B3LYP-D4/C-PCM gives the second transition state in the aqueous cleavage of the Ga-As bond of GaCl2(H2O)-AsH2 (a cluster model of GaAs) by acid hydrolysis with H3O⁺ (3 further explicit waters, etchant at 1 mol/L, hydrolysis; at this point: Ga-As breaks) a gallium–arsenic separation along the bond to the leaving group of 3.179 Å and an abs(ν_imag) of 68 cm⁻¹.

B3LYP-D4/C-PCM gives the second intermediate in Ga–As bond cleavage of GaCl2(H2O)-AsH2 (GaAs cluster model) by HF in water (3 further explicit waters, etchant at 1 mol/L, a path on which the metal first binds the new group; at this point: with the bond whole and a new group other than water on the metal) a gallium–arsenic separation along the bond to the leaving group of 2.660 Å, a Ga–F bond distance (new bond) of 1.860 Å and an angle between the newly formed bond and the leaving-group bond of 84 °.

B3LYP-D4/C-PCM gives the first TS of the aqueous GaCl2(H2O)-AsH2 + H3PO4 reaction (Ga-As bond breaking, cluster model of GaAs) (3 further explicit waters, etchant at 1 mol/L, a path on which the metal first binds the new group; at this point: Ga-O forms) a gallium–arsenic separation along the bond to the leaving group of 2.429 Å, an abs(ν_imag) of 87 cm⁻¹, an incipient Ga–O bond length of 2.394 Å and an angle between the incoming and leaving groups at the reaction center of 94 °.

B3LYP-D4/C-PCM predicts that the third transition state in the aqueous cleavage of the Ga-As bond of Ga(OH)2(H2O)-AsH2 (a cluster model of GaAs) by acetic acid (3 further explicit waters, etchant at 1 mol/L, a path on which the metal first binds the new group; at this point: Ga-As breaks) has a gallium–arsenic separation along the bond to the leaving group of 3.193 Å and an abs(ν_imag) of 34 cm⁻¹.

B3LYP-D4/C-PCM gives the first TS of the aqueous Ga(OH)2(H2O)-AsH2 + HCl reaction (Ga-As bond breaking, cluster model of GaAs) (3 further explicit waters, etchant at 1 mol/L, its parts already together, direct path with no adduct; at this point: H transfer) a gallium–arsenic separation along the bond to the leaving group of 2.432 Å and an abs(ν_imag) of 378 cm⁻¹.

B3LYP-D4/C-PCM predicts that the GaAs cluster model GaCl2(H2O)-AsH2 in the intermediate state of its Ga–As bond-breaking reaction with OH⁻ in water (3 further explicit waters, etchant at 1 mol/L, hydrolysis; at this point: with the bond broken and no new group other than water on the metal) has a gallium–arsenic separation along the bond to the leaving group of 4.400 Å.

B3LYP-D4/C-PCM gives the first transition state in the aqueous cleavage of the Ga-As bond of Ga(OH)2(H2O)-AsH2 (a cluster model of GaAs) by water (no further explicit waters, etchant at 1 mol/L, hydrolysis; at this point: 2 H transfers) a gallium–arsenic separation along the bond to the leaving group of 2.456 Å and an abs(ν_imag) of 1237 cm⁻¹.

B3LYP-D4/C-PCM predicts that the third transition state (TS3) in the mechanism by which H2SO4 breaks the Ga–As bond of Ga(OH)2(H2O)-AsH2 (a cluster representing GaAs) in water (3 further explicit waters, etchant at 1 mol/L, its parts already together, a path on which the metal first binds the new group; at this point: Ga-As breaks) has a gallium–arsenic separation along the bond to the leaving group of 3.273 Å and an abs(ν_imag) of 49 cm⁻¹.

B3LYP-D4/C-PCM predicts that the intermediate in the aqueous cleavage of the Ga-As bond of Ga(OH)2(H2O)-AsH2 (a cluster model of GaAs) by acid hydrolysis with H3O⁺ (6 further explicit waters, etchant at 1 mol/L, hydrolysis; at this point: with the bond whole and no new group other than water on the metal) has a gallium–arsenic separation along the bond to the leaving group of 2.724 Å.

B3LYP-D4/C-PCM predicts that the intermediate in the aqueous cleavage of the Ga-As bond of Ga(OH)2(H2O)-AsH2 (a cluster model of GaAs) by water (6 further explicit waters, in pure water, hydrolysis; at this point: with the bond whole and no new group other than water on the metal) has a gallium–arsenic separation along the bond to the leaving group of 2.819 Å.

B3LYP-D4/C-PCM predicts that the second intermediate in Ga–As bond cleavage of Ga(OH)2(H2O)-AsH2 (GaAs cluster model) by HF in water (3 further explicit waters, etchant at 1 mol/L, a path on which the metal first binds the new group; at this point: with the bond whole and a new group other than water on the metal) has a gallium–arsenic separation along the bond to the leaving group of 2.724 Å, a Ga–F bond distance (new bond) of 1.838 Å and an angle between the newly formed bond and the leaving-group bond of 89 °.

B3LYP-D4/C-PCM gives the first TS of the aqueous GaCl2(H2O)-AsH2 + HF reaction (Ga-As bond breaking, cluster model of GaAs) (3 further explicit waters, etchant at 1 mol/L, a path on which the metal first binds the new group; at this point: Ga-F forms and H transfer) a gallium–arsenic separation along the bond to the leaving group of 2.438 Å, an abs(ν_imag) of 133 cm⁻¹, an incipient Ga–F bond length of 2.215 Å and an angle between the incoming and leaving groups at the reaction center of 92 °.

B3LYP-D4/C-PCM gives the first reaction intermediate formed when HF breaks the Ga-As bond of Ga(OH)2(H2O)-AsH2 (a model cluster for GaAs) in water (3 further explicit waters, etchant at 1 mol/L, a path on which the metal first binds the new group; at this point: with the bond whole and a new group other than water on the metal) a gallium–arsenic separation along the bond to the leaving group of 2.421 Å, a Ga–F bond distance (new bond) of 1.845 Å and an angle between the newly formed bond and the leaving-group bond of 120 °.

B3LYP-D4/C-PCM predicts that the first TS of the aqueous Ga(OH)2(H2O)-AsH2 + H2SO4 reaction (Ga-As bond breaking, cluster model of GaAs) (3 further explicit waters, etchant at 1 mol/L, its parts already together, a path on which the metal first binds the new group; at this point: H transfer) has a gallium–arsenic separation along the bond to the leaving group of 2.431 Å and an abs(ν_imag) of 1005 cm⁻¹.

B3LYP-D4/C-PCM predicts that the TS2 structure for aqueous-phase Ga–As scission of Ga(OH)2(H2O)-AsH2 (a molecular model of GaAs) by the OH⁻ anion (3 further explicit waters, etchant at 1 mol/L, hydrolysis; at this point: H transfer) has a gallium–arsenic separation along the bond to the leaving group of 4.097 Å and an abs(ν_imag) of 1152 cm⁻¹.

B3LYP-D4/C-PCM gives the first transition state in the aqueous oxidation of the Ga-As bond of Ga(OH)2(H2O)-AsH2 (a cluster model of GaAs) by H2O2 (4 further explicit waters, etchant at 1 mol/L, multistep oxidation; at this point: As-O forms, O-O breaks and 2 H transfers) a gallium–arsenic separation along the bond to the leaving group of 2.430 Å and an abs(ν_imag) of 542 cm⁻¹.

B3LYP-D4/C-PCM gives the second transition state for hydrolysis of the Ga–As bond in the GaAs cluster model Ga(OH)2(H2O)-AsH2 in water (4 further explicit waters, in pure water, hydrolysis; at this point: Ga-As breaks) a gallium–arsenic separation along the bond to the leaving group of 3.114 Å and an abs(ν_imag) of 37 cm⁻¹.

B3LYP-D4/C-PCM predicts that the first TS of the aqueous Ga(OH)2(H2O)-AsH2 + HBr reaction (Ga-As bond breaking, cluster model of GaAs) (3 further explicit waters, etchant at 1 mol/L, its parts already together, a path on which the metal first binds the new group; at this point: Ga-Br forms) has a gallium–arsenic separation along the bond to the leaving group of 2.422 Å, an abs(ν_imag) of 45 cm⁻¹, an incipient Ga–Br bond length of 3.054 Å and an angle between the incoming and leaving groups at the reaction center of 89 °.